| formula | space group | case | theory | mean distance to the nearest neighbour [Å] | distance between the film's outermost nuclei [Å] | shortest distance between two atoms [Å] |
|---|---|---|---|---|---|---|
| K<sub>2</sub>Pd<sub>3</sub>Te<sub>4</sub> (001) surface | Fmmm, No. 69 | film thickness 20.2 Å | HSE06 hybrid DFT | 2.877 | 17.64 | 2.612 |
| La<sub>2</sub>AgCu (110) surface | P4/mmm, No. 123 | film thickness 13.1 Å | r2SCAN meta-GGA | 3.034 | 10.68 | 2.942 |
| Ru<sub>4</sub>Ni (010) surface | Immm, No. 71 | film thickness 7.4 Å | r2SCAN meta-GGA | 2.519 | 5.415 | 2.481 |
| Hf6PtTe2 | P-62m | (10-10) surface, 13.2 Å film | r2SCAN meta-GGA | 2.817 | 11.44 | 2.607 |
| V<sub>3</sub>Ru (001) surface | Cmcm, No. 63 | film thickness 4.2 Å | r2SCAN meta-GGA | 2.429 | 1.950 | 2.428 |
| Cu3Au-type PtCu<sub>3</sub> (311) surface | - | film thickness 5.5 Å | r2SCAN meta-GGA | 2.509 | 4.250 | 2.493 |
| Y<sub>6</sub>Sb<sub>5</sub>Se (010) surface | C2/m, No. 12 | film thickness 19.2 Å | r2SCAN meta-GGA | 3.018 | 17.71 | 2.848 |
| Zn<sub>3</sub>SeTe<sub>2</sub> (10-10) surface | P6<sub>3</sub>mc, No. 186 | film thickness 7.2 Å | HSE06 hybrid DFT | 2.508 | 5.435 | 2.346 |
| CaPdAgZn | R3m | (11-20) surface, 4.4 Å film | r2SCAN meta-GGA | 2.653 | 2.621 | 2.457 |
| CoFe (110) surface | Pm-3m, No. 221 | film thickness 9.9 Å | DFT (PBEsol) | 2.385 | 7.981 | 2.326 |
| Hf<sub>3</sub>TiIn (010) surface | Cmcm, No. 63 | film thickness 11.3 Å | r2SCAN meta-GGA | 2.996 | 9.086 | 2.960 |
| niobium dioxide (001) surface | P2<sub>1</sub>/c, No. 14 | film thickness 7.6 Å | r2SCAN meta-GGA | 1.926 | 7.016 | 1.876 |